Relaxed structures from a DFT study of these cases:
- C on O's site with added H near the interface of amorphous SiO2 on amorphous InGaZnO4
- C on O's site near the interface of amorphous SiO2 on amorphous InGaZnO4

They can include metastable forms and reference structures, such as a clean host or a free molecule. Learned potentials proposed many of the starting structures, and made any amorphous part.

A periodic cell (CGa20In20O149Si35Zn20, charge +3, net moment 1 μB), relaxed in r2SCAN:
245
Lattice="11 0 0 0 11 0 0 0 26.3236" pbc="T T T"
Si 9.282 10.097 0.14
O 7.59 9.979 0.246
O 4.696 10.285 0.187
O 6.725 1.921 0.408
O 9.747 0.559 0.495
O 1.554 7.492 0.504
Zn 8.838 2.167 0.612
O 4.639 3.744 0.591
Zn 0.451 5.814 0.56
Ga 6.265 0.195 0.733
O 2.139 2.522 0.746
O 2.021 10.415 0.806
In 5.404 5.799 0.866
O 9.543 6.026 1.006
O 6.63 7.472 1.161
O 10.003 9.05 1.183
Ga 0.928 8.785 1.842
Zn 3.041 3.906 1.946
In 8.619 7.585 1.886
In 1.875 1.026 2.179
O 9.132 3.252 2.191
O 1.119 4.778 2.184
O 6.067 10.898 2.516
Zn 4.601 9.475 2.563
O 4.361 5.466 2.675
O 2.728 8.517 2.791
Ga 10.764 3.658 2.862
O 0.025 7.524 3.076
O 6.091 2.948 3.217
O 0.734 10.304 3.157
O 3.503 0.011 3.301
O 0.573 2.11 3.442
O 3.231 2.631 3.449
Zn 7.927 2.537 3.462
Zn 3.725 7.074 3.672
O 8.217 8.626 3.663
Ga 5.63 4.623 3.776
Zn 0.898 5.969 3.836
Zn 7.447 10.375 3.819
O 7.103 5.736 3.883
In 5.043 1.308 3.957
Ga 2.276 9.87 4.112
O 8.615 0.894 4.248
O 5.171 8.345 4.158
O 10.446 4.589 4.509
In 10.687 0.65 4.675
Zn 6.881 7.519 4.763
In 10.034 8.221 4.759
O 2.495 6.204 4.922
Ga 2.548 2.267 5.12
O 6.232 0.042 5.27
In 8.511 5.049 5.311
O 1.786 0.619 5.437
O 4.904 4.758 5.494
O 7.398 3.293 5.647
O 2.705 9.071 5.676
Zn 5.082 9.463 5.817
O 10.601 9.877 5.774
O 4.276 2.008 5.896
O 8.677 7.039 5.883
O 0.286 7.036 6.112
Ga 3.208 4.998 6.217
In 7.942 1.277 6.338
O 10.131 1.901 6.349
O 1.907 3.619 6.286
Zn 10.897 3.688 6.298
Ga 2.003 7.56 6.455
Ga 5.762 3.618 6.718
O 6.262 8.051 6.766
In 2.054 10.527 7.246
O 9.488 4.847 7.329
O 3.261 6.464 7.382
O 4.307 10.264 7.449
Ga 10.108 6.678 7.503
O 8.175 10.544 7.541
Ga 4.568 1.096 7.566
O 6.206 1.977 7.599
Zn 10.049 9.877 7.609
Zn 5.329 6.637 7.745
Ga 7.576 8.795 7.82
O 4.049 3.974 7.907
O 6.553 4.962 7.883
O 1.68 8.607 8.134
O 2.812 1.323 8.281
Zn 10.413 1.688 8.338
O 9.277 8.14 8.326
Ga 2.467 3.119 8.445
O 0.36 0 8.458
O 8.541 2.299 8.523
Ga 8.105 4.125 8.603
O 0.64 3.239 8.79
O 0.521 6.176 8.789
O 4.565 7.7 9.29
Ga 6.882 1.627 9.405
In 2.427 7.033 9.387
In 4.848 9.737 9.508
O 5.134 0.808 9.556
O 6.89 9.05 9.553
Ga 0.001 4.699 9.705
Zn 4.989 4.197 9.765
Zn 0.924 9.607 9.899
O 9.149 4.838 10.016
O 6.732 3.369 10.168
O 3.227 3.133 10.298
O 2.86 10.062 10.378
O 3.783 5.721 10.624
In 3.133 1.103 10.655
In 8.377 9.879 10.693
O 7.606 0.802 10.905
Ga 5.107 7.013 10.947
O 10.367 10.336 10.875
O 6.563 6.007 10.967
O 1.525 8.026 11.115
Ga 8.299 5.97 11.161
O 0.86 4.904 11.353
O 9.842 2.431 11.57
Zn 2.77 4.418 11.668
O 9.406 7.186 11.805
Ga 10.691 0.815 11.946
In 7.765 2.619 12.004
O 4.896 8.507 11.996
O 1.49 1.302 12.083
O 4.15 0.205 12.292
In 0.466 6.836 12.462
In 2.887 9.158 12.532
Zn 0.012 3.619 12.579
O 7.652 9.481 12.611
O 5.79 2.428 12.834
O 8.239 4.815 13.011
Si 5.052 1.042 13.318
O 2.431 7.108 13.448
Zn 8.695 8.084 13.399
O 3.317 4.559 13.517
Ga 5.873 9.207 13.452
O 10.017 10.842 13.509
Zn 8.067 0.106 13.79
O 0.036 5.222 13.807
O 6.148 0.024 13.937
O 10.566 8.202 13.894
O 0.067 2.332 14.049
O 1.444 10.106 13.954
O 8.397 2.012 14.06
In 1.903 1.239 14.238
C 8.316 5.306 14.181
Si 3.309 6.037 14.248
O 4.906 6.455 14.294
Si 10.899 9.719 14.339
O 3.992 1.634 14.423
O 6.966 7.989 14.491
O 4.157 9.291 14.455
In 4.925 3.536 14.628
O 7.215 5.429 14.865
Si 9.73 2.293 14.969
Si 10.053 5.199 15.064
Si 6.221 6.74 15.184
O 9.578 3.769 15.617
O 2.938 5.769 15.786
O 10.313 9.812 15.859
Si 4.003 9.658 16.05
O 1.843 1.967 16.139
O 9.908 1.317 16.22
O 10.585 6.014 16.319
O 2.733 10.571 16.444
O 5.368 10.391 16.463
O 7.864 10.824 16.536
O 6.049 6.815 16.761
Si 9.481 10.868 16.78
O 3.936 8.315 16.943
O 4.148 3.769 17.013
O 6.072 1.811 17.231
Si 3.172 5.104 17.24
Si 6.456 0.206 17.292
Si 2.333 0.95 17.265
O 1.667 4.826 17.75
Si 0.222 5.606 17.772
Si 4.918 7.386 17.828
Si 4.796 2.547 17.962
O 3.639 1.451 18.107
O 4.018 6.086 18.215
O 9.819 10.674 18.329
O 1.209 0.67 18.37
O 0.421 7.061 18.422
O 10.211 4.644 18.57
O 6.469 10.703 18.826
O 5.694 8.155 19.025
Si 10.818 0.653 19.175
O 10.039 2.069 19.236
O 5.282 3.197 19.344
O 2.522 8.159 19.637
Si 10.186 3.575 19.792
Si 1.088 7.429 19.836
Si 5.824 9.605 19.833
O 4.297 9.964 20.237
O 3.058 4.003 20.422
O 0.116 0.085 20.643
O 0.562 3.581 20.62
O 0.129 8.446 20.633
Si 4.647 3.889 20.668
O 1.333 6.068 20.65
O 8.967 4.007 20.771
O 5.199 5.401 20.848
Si 3.29 8.88 20.879
Si 1.712 4.575 21.104
O 6.638 9.623 21.221
Si 0.577 9.774 21.461
O 4.058 7.716 21.727
O 2.177 9.675 21.738
O 4.958 3.005 21.975
Si 4.977 6.429 22.083
Si 8.763 3.905 22.369
O 6.455 6.929 22.455
O 6.013 0.771 22.75
O 7.499 2.971 22.675
O 1.873 4.636 22.703
Si 6.707 10.304 22.723
O 8.894 7.999 22.86
O 10.845 9.797 22.876
Si 6.039 2.358 22.99
O 10.144 3.392 23.029
O 8.295 10.553 23.001
O 8.502 5.367 23.092
O 4.312 5.56 23.304
Si 7.834 6.858 23.253
Si 9.388 9.45 23.432
Si 2.872 5.049 23.892
O 6.056 9.373 23.855
O 5.636 2.749 24.52
Si 10.571 3.421 24.597
O 2.322 6.358 24.692
O 0.734 2.327 24.838
O 2.948 3.712 24.823
O 7.57 6.936 24.862
O 9.566 9.424 25.026
O 2.834 9.093 25.073
O 2.995 0.922 25.173
O 10.91 4.916 25.181
Si 2.238 2.37 25.447
O 9.136 3.165 25.35
In 8.705 5.261 25.634
In 6.193 8.456 25.645
Si 2.743 7.572 25.681
Si 3.118 10.465 25.921
Si 5.906 3.191 26.053
O 4.301 7.27 26.148
O 6.826 4.547 26.186

A periodic cell (CGa20In20O149Si35Zn20, charge +3, net moment 1 μB), relaxed in r2SCAN:
245
Lattice="11 0 0 0 11 0 0 0 26.3236" pbc="T T T"
Si 9.28 10.136 0.118
O 7.584 10.011 0.206
O 6.664 1.933 0.446
O 4.578 10.326 0.376
O 9.725 0.587 0.542
O 4.572 3.79 0.609
Zn 0.44 5.813 0.59
O 1.519 7.499 0.56
Zn 8.778 2.181 0.696
O 1.991 2.585 0.739
Ga 6.254 0.196 0.772
O 1.865 10.442 0.802
In 5.404 5.826 0.94
O 9.554 6.004 1.12
O 6.734 7.434 1.206
O 9.97 9.057 1.153
Ga 0.811 8.87 1.849
Zn 2.949 3.985 1.903
In 8.706 7.594 2.057
In 1.706 1.101 2.156
O 9.095 3.19 2.302
O 1.037 4.848 2.282
Zn 4.439 9.586 2.414
O 6.067 10.97 2.566
O 4.293 5.523 2.692
O 2.441 8.592 2.845
Ga 10.658 3.765 2.991
O 3.375 0.069 3.184
O 6.047 3.065 3.191
O 10.759 7.632 3.192
O 0.587 10.473 3.153
O 3.165 2.681 3.33
Zn 3.5 7.124 3.547
O 0.579 2.266 3.644
Zn 7.859 2.641 3.643
In 4.918 1.413 3.779
Ga 5.557 4.699 3.819
O 8.113 8.683 3.817
Zn 0.695 6.084 3.911
O 4.974 8.392 3.893
O 7.072 5.787 3.998
Zn 7.276 10.443 4.036
Ga 2.143 10.008 4.137
O 8.507 0.922 4.381
Zn 6.605 7.582 4.547
O 10.224 4.734 4.596
In 10.613 0.687 4.727
O 2.369 6.278 4.898
Ga 2.381 2.381 4.968
In 9.9 8.338 4.977
O 5.777 0.096 5.316
O 1.863 0.659 5.395
O 4.848 4.896 5.521
In 8.271 5.202 5.638
O 2.708 9.108 5.641
O 4.269 2.268 5.729
O 7.323 3.275 5.657
Zn 4.811 9.327 5.686
O 10.916 9.893 5.83
O 1.834 3.678 6.21
Ga 3.113 5.044 6.156
O 0.224 7.062 6.216
Zn 10.833 3.787 6.279
O 8.611 7.232 6.299
O 10.165 1.958 6.389
Ga 1.954 7.626 6.434
In 7.999 1.367 6.478
O 6.09 7.994 6.519
Ga 5.621 3.57 6.696
O 8.318 10.283 6.812
Ga 4.67 0.924 6.961
In 2.034 10.595 7.245
O 3.183 6.48 7.346
O 9.472 4.869 7.443
Ga 7.625 8.659 7.428
O 4.277 10.188 7.425
O 6.636 4.984 7.648
Zn 5.303 6.598 7.633
Zn 10.085 9.987 7.623
O 6.126 1.823 7.663
Ga 10.163 6.693 7.697
O 4.031 4.013 7.895
O 3.046 1.292 8.109
O 1.711 8.64 8.166
Zn 10.446 1.779 8.394
Ga 2.531 2.997 8.441
O 0.39 0.093 8.501
O 8.504 2.211 8.496
O 9.417 8.248 8.485
Ga 8.037 4.085 8.636
O 0.717 3.243 8.831
O 0.488 6.114 8.966
O 7.018 9.287 9.113
O 4.54 7.711 9.23
In 2.456 6.956 9.337
In 4.95 9.739 9.353
Ga 6.84 1.499 9.527
Zn 4.917 4.077 9.712
O 6.698 3.405 9.944
Ga 10.974 4.593 9.855
Zn 1.059 9.556 9.864
O 5.262 0.637 10.056
O 9.098 4.642 10.156
O 3.222 3.077 10.313
In 8.666 8.828 10.4
O 6.957 6.787 10.525
O 3.994 5.646 10.641
O 2.908 10.107 10.607
Ga 5.22 7.018 10.821
O 10.434 10.041 10.78
In 3.379 1.105 10.892
O 7.894 0.889 10.964
O 1.583 7.84 11.084
O 10.081 2.373 11.311
Ga 8.175 5.772 11.37
O 0.891 4.823 11.537
Ga 10.704 0.655 11.566
O 9.421 7.1 11.582
In 7.992 2.844 11.741
Zn 2.861 4.442 11.675
O 4.887 8.454 12.032
O 1.436 1.452 12.139
O 7.956 9.279 12.311
O 5.841 2.416 12.38
Zn 0.411 3.168 12.436
In 2.816 8.902 12.447
In 0.383 6.76 12.452
O 7.441 4.685 12.67
Zn 8.214 0.203 12.825
O 3.925 0.653 12.991
Ga 6.252 9.254 12.959
O 10.206 0.088 13.32
Si 5.372 1.303 13.489
O 3.583 4.449 13.482
O 2.419 6.896 13.487
Zn 8.764 7.748 13.468
O 10.583 8.372 13.625
O 6.326 10.973 13.573
O 8.368 2.016 13.768
O 9.987 5.828 13.823
O 1.547 10.027 13.848
In 5.782 4.018 13.884
In 2.201 1.037 14.088
Si 10.922 9.845 14.121
O 10.788 3.296 14.296
Si 3.381 5.867 14.272
O 5.004 6.314 14.306
O 6.906 8.053 14.301
O 5.234 2.202 14.812
Si 9.379 2.495 14.902
Si 10.223 4.778 14.985
O 4.41 8.767 14.999
Si 5.598 7.607 15.136
O 8.914 3.949 15.531
O 10.32 9.96 15.627
O 2.075 2.049 15.799
O 3.047 5.723 15.836
O 9.807 1.462 16.038
C 6.72 4.588 16.114
O 0.108 5.348 16.174
O 2.791 10.656 16.279
Si 4.089 9.7 16.358
O 5.409 10.582 16.469
Si 9.513 10.961 16.62
O 5.929 7.323 16.677
O 7.908 10.815 16.659
Si 2.442 1.107 17.059
O 4.385 3.798 17.072
O 7.02 4.799 17.174
Si 3.392 5.058 17.281
Si 6.539 0.223 17.424
O 6.296 1.83 17.511
O 3.921 8.661 17.564
Si 0.476 5.321 17.752
O 3.738 1.468 17.949
O 1.962 4.669 17.913
Si 4.923 2.561 17.999
Si 4.975 7.508 18.02
O 1.233 1.032 18.091
O 10.047 10.694 18.105
O 4.198 6.114 18.216
O 0.5 6.856 18.276
O 10.402 4.442 18.558
O 6.42 10.586 18.905
Si 10.957 0.68 19.01
O 10.027 1.964 19.306
O 5.838 8.037 19.278
O 5.212 3.135 19.47
O 2.482 7.926 19.707
Si 10.245 3.464 19.847
Si 0.989 7.298 19.759
Si 5.806 9.543 19.982
O 4.236 9.799 20.306
O 0.441 -0.001 20.368
O 0.033 8.406 20.442
O 3.045 4.163 20.521
O 0.597 3.43 20.73
O 8.997 3.966 20.748
O 1.032 5.965 20.657
Si 4.61 3.884 20.761
Si 3.227 8.699 20.929
O 5.308 5.333 20.971
Si 1.636 4.567 21.179
Si 0.545 9.696 21.305
O 6.572 9.666 21.382
O 4.003 7.581 21.806
O 2.079 9.448 21.777
O 4.818 2.974 22.071
Si 4.995 6.364 22.181
Si 8.71 3.919 22.339
O 7.4 3.034 22.628
O 6.412 6.987 22.592
O 10.684 9.917 22.627
O 1.812 4.728 22.769
O 5.928 0.807 22.88
O 8.854 8.065 22.883
Si 6.615 10.346 22.876
Si 5.969 2.402 23.048
O 8.496 5.409 22.986
O 10.046 3.379 23.065
O 8.195 10.613 23.153
Si 7.854 6.87 23.271
O 4.321 5.497 23.395
Si 9.353 9.527 23.413
Si 2.854 5.042 23.951
O 5.948 9.427 24.011
O 5.622 2.832 24.572
Si 10.493 3.416 24.624
O 0.659 2.311 24.815
O 2.894 3.676 24.829
O 2.354 6.339 24.799
O 7.65 6.916 24.894
O 9.676 9.531 24.992
O 2.814 9.094 25.142
O 2.937 0.927 25.229
O 10.86 4.907 25.216
O 9.076 3.171 25.416
Si 2.149 2.365 25.45
In 6.271 8.4 25.706
In 8.69 5.264 25.763
Si 2.737 7.58 25.769
Si 3.034 10.476 25.988
Si 5.86 3.223 26.116
O 6.804 4.56 26.29
O 4.3 7.325 26.27

A periodic cell (CGa20In20O149Si35Zn20, charge +3, net moment 1 μB), relaxed in r2SCAN:
245
Lattice="11 0 0 0 11 0 0 0 26.3236" pbc="T T T"
Si 9.289 10.089 0.105
O 7.591 9.976 0.199
O 4.651 10.28 0.288
O 6.7 1.917 0.381
O 9.739 0.546 0.506
O 1.556 7.471 0.543
Zn 8.83 2.154 0.582
O 4.623 3.752 0.597
Zn 0.453 5.796 0.568
Ga 6.27 0.184 0.729
O 2.081 2.519 0.748
O 1.967 10.398 0.822
In 5.427 5.795 0.916
O 9.55 5.996 1.043
O 10.004 9.034 1.148
O 6.684 7.452 1.175
Zn 3.034 3.912 1.922
In 8.673 7.577 1.944
Ga 0.911 8.794 1.858
In 1.844 1.026 2.182
O 9.176 3.189 2.189
O 1.123 4.787 2.215
Zn 4.577 9.501 2.521
O 6.099 10.927 2.523
O 4.372 5.468 2.71
O 2.666 8.527 2.824
Ga 10.771 3.667 2.9
O 10.952 7.545 3.104
O 0.708 10.337 3.182
O 3.491 0.012 3.28
O 6.129 2.971 3.262
Zn 7.944 2.481 3.426
O 3.264 2.624 3.392
O 0.627 2.15 3.542
Zn 3.705 7.089 3.666
O 8.213 8.63 3.72
Ga 5.624 4.63 3.836
In 5.032 1.325 3.923
O 7.107 5.736 3.936
Zn 0.873 5.999 3.855
Zn 7.411 10.372 3.882
O 5.156 8.367 4.109
Ga 2.263 9.899 4.136
O 8.598 0.887 4.307
O 10.396 4.62 4.515
In 10.68 0.652 4.725
Zn 6.844 7.52 4.76
In 10.019 8.24 4.835
O 2.478 6.246 4.932
Ga 2.488 2.308 5.033
O 6.153 0.063 5.294
O 1.829 0.626 5.437
In 8.477 5.035 5.38
O 4.9 4.799 5.545
O 2.751 9.095 5.698
O 7.335 3.297 5.79
Zn 5.039 9.44 5.81
O 10.701 9.872 5.833
O 4.267 2.078 5.854
O 8.681 7.036 5.976
O 1.867 3.654 6.162
Ga 3.173 4.999 6.226
O 0.286 7.058 6.164
Zn 10.899 3.71 6.301
In 7.909 1.299 6.405
O 10.122 1.927 6.36
Ga 2.008 7.587 6.465
O 6.232 8.021 6.734
Ga 5.688 3.596 6.793
In 2.06 10.552 7.25
Ga 4.553 1.08 7.412
O 9.462 4.813 7.365
O 3.235 6.472 7.392
O 8.197 10.473 7.398
Ga 10.077 6.674 7.538
O 4.347 10.262 7.504
Zn 10.069 9.9 7.673
O 6.129 1.92 7.758
Zn 5.296 6.64 7.755
Ga 7.574 8.767 7.772
O 3.982 3.994 7.896
O 6.47 4.909 8.014
O 1.73 8.649 8.186
O 2.922 1.295 8.345
Zn 10.432 1.705 8.333
O 9.273 8.158 8.384
O 0.41 0.046 8.458
O 8.519 2.189 8.544
Ga 2.525 3.076 8.582
Ga 8.066 4.033 8.652
O 0.685 3.24 8.774
O 0.485 6.172 8.802
O 4.527 7.723 9.292
In 2.4 6.992 9.385
O 6.899 9.026 9.507
Ga 6.932 1.475 9.591
In 4.872 9.738 9.55
Ga 10.969 4.67 9.69
Zn 5.098 4.263 9.773
Zn 1.042 9.638 9.924
O 5.238 0.71 9.978
O 9.124 4.828 10.007
O 6.795 3.289 10.19
O 3.325 3.147 10.351
O 3.745 5.737 10.633
In 8.51 9.384 10.734
O 2.959 10.088 10.656
O 10.366 10.233 10.716
In 3.245 1.136 10.822
O 6.48 5.951 10.841
Ga 5.069 7.024 10.937
O 7.847 0.677 11.084
O 1.513 7.991 11.1
Ga 8.223 5.921 11.173
O 0.868 4.908 11.318
O 9.844 2.512 11.423
O 9.288 7.311 11.576
Ga 10.547 0.804 11.672
Zn 2.773 4.432 11.686
O 1.326 1.327 11.842
In 7.823 2.745 12.018
O 4.841 8.453 12.061
In 0.341 6.821 12.353
Zn 0.025 3.592 12.523
In 2.807 9.014 12.608
O 7.602 9.21 12.631
O 5.819 2.697 12.847
O 3.721 0.966 12.919
O 8.178 4.917 12.883
Zn 8.012 0.117 13.169
O 9.976 10.838 13.279
O 2.369 7.045 13.444
Zn 8.563 7.788 13.54
Ga 5.84 9.206 13.474
O 6.096 0.061 13.563
Si 5.149 1.363 13.605
O 3.264 4.504 13.573
O 10.921 5.231 13.72
O 10.474 8.175 13.757
In 1.827 1.192 13.945
O 1.357 10.059 13.866
O 8.35 1.938 13.955
O 0.019 2.328 13.975
C 8.253 5.56 14.072
Si 10.777 9.711 14.167
Si 3.152 5.972 14.309
O 4.125 9.325 14.444
In 5.149 3.908 14.549
O 4.826 6.182 14.505
O 6.755 8.011 14.664
Si 9.665 2.256 14.867
O 7.088 5.356 14.852
Si 9.942 5.17 14.994
O 4.861 1.984 15.061
Si 6.168 6.692 15.328
O 9.46 3.731 15.499
O 10.168 9.79 15.673
O 2.071 1.963 15.782
O 2.717 5.828 15.833
Si 4.035 9.704 16.049
O 9.891 1.295 16.12
O 10.569 5.899 16.271
O 5.37 10.527 16.39
O 2.733 10.551 16.466
O 7.85 10.807 16.655
Si 9.463 10.85 16.689
O 4.284 3.94 16.877
O 6.046 6.684 16.911
O 4.063 8.339 16.912
Si 2.395 1.052 17.056
Si 3.124 5.115 17.234
Si 6.449 0.244 17.341
O 6.208 1.867 17.388
Si 0.21 5.507 17.727
O 1.654 4.691 17.757
O 3.658 1.599 17.923
Si 4.857 2.651 17.857
Si 4.896 7.367 17.897
O 1.196 0.996 18.115
O 3.891 6.132 18.234
O 9.986 10.636 18.188
O 0.444 6.968 18.363
O 10.184 4.584 18.547
O 6.345 10.664 18.848
Si 10.903 0.699 19.016
O 5.63 8.12 19.121
O 9.992 2.022 19.232
O 5.193 3.323 19.275
O 2.471 8.103 19.657
Si 10.155 3.528 19.781
Si 1.019 7.391 19.803
Si 5.73 9.596 19.888
O 4.197 9.936 20.285
O 0.347 0.08 20.426
O 3.013 4.081 20.462
O 0.043 8.452 20.528
O 0.528 3.55 20.622
Si 4.605 3.938 20.646
O 1.194 6.064 20.692
O 8.933 3.97 20.753
O 5.199 5.431 20.858
Si 3.214 8.822 20.916
Si 1.638 4.582 21.131
O 6.539 9.634 21.28
Si 0.53 9.775 21.347
O 4.003 7.686 21.772
O 2.08 9.561 21.79
O 4.943 3.015 21.922
Si 4.948 6.42 22.115
Si 8.73 3.897 22.351
O 6.407 6.947 22.523
O 7.469 2.962 22.676
O 1.807 4.643 22.734
O 10.683 9.94 22.685
O 5.91 0.788 22.787
O 8.852 8.029 22.841
Si 6.586 10.314 22.781
Si 5.991 2.381 22.977
O 10.112 3.394 23.02
O 8.48 5.374 23.043
O 8.164 10.566 23.088
Si 7.827 6.859 23.246
O 4.279 5.518 23.309
Si 9.326 9.496 23.392
Si 2.839 5.025 23.907
O 5.921 9.395 23.92
O 5.596 2.8 24.504
Si 10.546 3.418 24.584
O 2.329 6.33 24.742
O 0.696 2.309 24.828
O 2.915 3.678 24.825
O 7.608 6.936 24.865
O 9.626 9.468 24.975
O 2.832 9.069 25.114
O 2.966 0.899 25.206
O 10.894 4.906 25.186
O 9.108 3.171 25.339
Si 2.196 2.346 25.45
In 8.702 5.263 25.663
Si 2.75 7.548 25.724
In 6.212 8.419 25.659
Si 5.882 3.201 26.043
Si 3.091 10.444 25.959
O 6.817 4.546 26.202
O 4.309 7.26 26.2

A periodic cell (CGa20In20O149Si35Zn20, charge +2), relaxed in r2SCAN:
245
Lattice="11 0 0 0 11 0 0 0 26.3236" pbc="T T T"
Si 9.279 10.108 0.106
O 7.586 9.979 0.222
O 4.662 10.278 0.259
O 9.734 0.557 0.524
O 6.725 1.912 0.452
O 1.564 7.471 0.537
O 4.641 3.734 0.606
Zn 0.456 5.795 0.587
Zn 8.827 2.167 0.681
Ga 6.262 0.181 0.757
O 2.111 2.541 0.777
O 1.968 10.42 0.829
In 5.42 5.787 0.879
O 9.556 6.002 1.054
O 6.707 7.423 1.147
O 10.005 9.031 1.12
Ga 0.89 8.811 1.859
Zn 3.015 3.931 1.97
In 8.681 7.583 1.963
In 1.793 1.052 2.203
O 9.091 3.255 2.252
O 1.075 4.804 2.256
O 6.051 10.915 2.538
Zn 4.532 9.526 2.553
O 4.333 5.496 2.67
O 2.605 8.547 2.84
Ga 10.699 3.708 2.952
O 10.888 7.573 3.119
O 6.05 2.99 3.22
O 0.666 10.361 3.176
O 3.441 0.038 3.291
O 0.538 2.163 3.512
Zn 7.881 2.573 3.546
O 3.205 2.657 3.457
Zn 3.646 7.098 3.657
O 8.176 8.639 3.73
Ga 5.585 4.656 3.803
In 4.992 1.34 3.946
Zn 0.796 6.026 3.888
Zn 7.375 10.392 3.906
O 7.059 5.775 3.985
O 5.083 8.38 4.109
Ga 2.206 9.928 4.156
O 8.565 0.903 4.298
O 10.333 4.66 4.582
In 10.639 0.685 4.735
Zn 6.764 7.57 4.761
O 2.417 6.271 4.933
In 9.973 8.287 4.864
Ga 2.51 2.327 5.125
O 6.093 0.059 5.279
O 1.789 0.662 5.439
O 4.812 4.78 5.482
In 8.39 5.113 5.486
O 7.312 3.286 5.651
O 2.727 9.118 5.708
Zn 4.948 9.485 5.84
O 10.789 9.883 5.83
O 4.257 2.077 5.918
O 8.644 7.131 6.064
Ga 3.136 5.057 6.221
O 0.234 7.092 6.194
O 1.848 3.666 6.273
In 7.885 1.337 6.396
O 10.081 1.955 6.375
Zn 10.836 3.751 6.37
Ga 1.954 7.632 6.497
Ga 5.641 3.595 6.714
O 6.157 8.062 6.72
O 8.258 10.424 7.111
In 2.008 10.587 7.262
O 9.406 4.884 7.423
O 3.161 6.489 7.413
O 4.266 10.304 7.547
Ga 4.511 1.122 7.584
Ga 10.024 6.746 7.587
Zn 10.064 9.931 7.649
O 6.139 1.953 7.696
O 6.522 4.995 7.741
Ga 7.499 8.863 7.712
Zn 5.316 6.662 7.822
O 3.98 4.008 7.89
O 1.651 8.688 8.198
O 2.784 1.363 8.296
Zn 10.346 1.742 8.371
Ga 2.385 3.146 8.443
O 0.343 0.089 8.485
O 9.186 8.235 8.482
O 8.459 2.283 8.554
O 0.55 3.328 8.727
Ga 7.961 4.142 8.671
O 0.393 6.24 8.851
O 4.452 7.776 9.271
In 2.347 7.034 9.406
O 6.879 9.387 9.391
Ga 6.835 1.588 9.565
In 4.8 9.789 9.63
Zn 4.862 4.188 9.744
Ga 10.857 4.726 9.731
O 5.075 0.861 9.797
Zn 0.993 9.695 9.973
O 6.639 3.464 10.066
O 9.012 4.821 10.116
O 3.128 3.205 10.251
O 6.663 6.47 10.454
O 3.784 5.729 10.629
In 8.569 9.119 10.599
O 2.872 10.181 10.684
In 3.105 1.226 10.82
O 10.293 10.265 10.757
Ga 5.051 7.053 10.912
O 7.744 0.932 11.054
O 1.484 8.015 11.12
O 0.793 4.974 11.306
Ga 8.135 5.964 11.302
O 9.829 2.578 11.512
O 9.298 7.297 11.65
Ga 10.492 0.846 11.698
Zn 2.713 4.45 11.663
O 1.241 1.454 11.884
In 7.809 2.919 11.9
O 4.779 8.59 11.9
In 0.336 6.828 12.44
O 7.596 9.318 12.455
Zn 0.104 3.616 12.57
In 2.744 8.979 12.661
O 5.925 2.765 12.759
O 3.68 1.241 12.897
O 7.666 5.014 12.895
Zn 7.928 0.228 12.95
Ga 5.8 9.323 13.309
O 9.892 10.981 13.329
O 6.017 0.162 13.383
Si 5.153 1.548 13.519
O 2.769 4.406 13.512
O 2.251 7.03 13.528
Zn 8.538 7.996 13.583
O 10.652 5.238 13.666
O 10.452 8.316 13.731
O 1.332 10.205 13.8
In 1.863 1.357 13.986
O 4.721 6.242 13.974
O 8.279 2.053 14.085
O 0.016 2.415 14.093
Si 10.771 9.844 14.143
C 7.381 5.398 14.246
Si 3.128 5.814 14.2
O 4.096 9.424 14.341
O 6.649 8.06 14.397
O 8.51 6.069 14.819
Si 6.056 6.608 14.82
O 5.092 2.069 15.036
Si 9.664 2.314 14.954
In 6.637 3.388 14.982
Si 9.927 5.215 15.093
O 9.353 3.79 15.568
O 10.269 9.897 15.684
O 3.003 5.712 15.797
O 2.143 1.931 15.884
Si 4.067 9.698 15.966
O 9.868 1.38 16.232
O 10.848 5.781 16.255
O 5.402 10.533 16.306
O 5.994 6.549 16.447
O 2.751 10.478 16.464
O 7.892 10.785 16.595
Si 9.499 10.882 16.711
O 4.149 8.317 16.782
Si 2.457 0.959 17.11
O 4.329 3.797 17.112
Si 3.306 5.061 17.238
Si 6.486 0.211 17.274
O 6.28 1.851 17.365
Si 5.076 7.295 17.618
O 1.828 4.752 17.835
Si 0.348 5.436 17.759
O 3.76 1.392 17.989
Si 4.891 2.529 17.968
O 1.25 0.908 18.171
O 4.106 6.127 18.176
O 9.992 10.607 18.212
O 0.351 6.904 18.422
O 10.328 4.451 18.53
O 5.887 8.056 18.822
O 6.406 10.644 18.781
Si 10.945 0.623 19.059
O 10.038 1.942 19.301
O 5.28 3.047 19.444
O 2.453 7.965 19.609
Si 5.838 9.463 19.722
Si 10.243 3.454 19.808
Si 0.996 7.303 19.831
O 4.279 9.718 20.075
O 3.087 4.059 20.475
O 0.378 10.994 20.469
O 0.077 8.381 20.599
O 0.611 3.446 20.664
Si 4.659 3.807 20.718
O 1.177 5.973 20.714
O 9.022 3.943 20.765
Si 3.284 8.682 20.798
O 5.335 5.268 20.907
Si 1.698 4.517 21.146
O 6.577 9.536 21.165
Si 0.632 9.696 21.38
O 4.08 7.556 21.659
O 2.213 9.485 21.71
O 4.885 2.931 22.052
Si 5.036 6.328 22.092
Si 8.762 3.862 22.356
O 6.479 6.906 22.491
O 6.016 0.716 22.721
O 7.466 2.959 22.654
O 1.874 4.601 22.747
Si 6.691 10.239 22.657
O 10.846 9.838 22.765
O 8.943 7.973 22.853
O 8.286 10.507 22.877
Si 6.028 2.299 23.003
O 10.117 3.336 23.063
O 8.527 5.338 23.054
Si 7.884 6.828 23.243
O 4.341 5.503 23.33
Si 9.409 9.46 23.359
O 6.086 9.336 23.844
Si 2.891 5.021 23.916
O 5.656 2.665 24.55
Si 10.558 3.402 24.625
O 2.359 6.338 24.72
O 0.73 2.315 24.863
O 2.958 3.691 24.857
O 7.64 6.916 24.857
O 9.579 9.518 24.958
O 2.825 9.084 25.116
O 2.985 0.914 25.221
O 10.906 4.903 25.198
O 9.137 3.153 25.405
Si 2.23 2.364 25.48
In 6.253 8.419 25.638
In 8.712 5.249 25.684
Si 2.757 7.557 25.716
Si 3.093 10.456 25.968
Si 5.905 3.167 26.069
O 6.815 4.534 26.165
O 4.323 7.277 26.179
